Simulation summary

gaseous WF3, name: tungsten trifluoride by ωB97M-V//ωB97X-D3(BJ) (remark: the doublet is spin-contaminated, so the true gap may differ much; a ground state's spin is unsure) -> electronic energy of the doublet relative to the quartet 0.14 eV
C15b AuBe<sub>5</sub>, r2SCAN structure by r²SCAN + SOC -> mean Fermi velocity 9.20 ×10⁵ m/s